orthorhombic YZr2Pb (space group Cmcm); DFT (r2SCAN); plasma frequency: 1.82 eV; rms Fermi velocity: 2.96 ×10⁵ m/s; resistivity times mean free path: 47.9 ×10⁻¹⁶ Ω m²; lowest plasma frequency: 0.85 eV; highest plasma frequency: 2.53 eV; resistivity times mean free path along best axis: 26.5 ×10⁻¹⁶ Ω m²
tetragonal Sr2Cu4AlSi3 (space group P-4m2); DFT (r2SCAN); electrons per atom (filled shells, Cu 3d): 9.7; band centre from the Fermi level (filled shells, Cu 3d): -3.52 eV; electrons per atom (filled shells, Al 3p): 2.5; band centre from the Fermi level (filled shells, Al 3p): -3.07 eV; electrons per atom (filled shells, Si 3p): 3.5; band centre from the Fermi level (filled shells, Si 3p): -2.75 eV
Ba2Cu2F7 (space group P-1); DFT (r2SCAN); energy of formation: -2.93 eV per atom
Y6GeTe5 (space group C2/m); r2SCAN+rVV10; elastic constant (C44): 52.9 GPa; elastic constant (C55): 52.7 GPa; elastic constant (C66): 37.0 GPa; elastic constant (C15): -19.8 GPa; elastic constant (C25): 20.1 GPa; elastic constant (C35): 1.2 GPa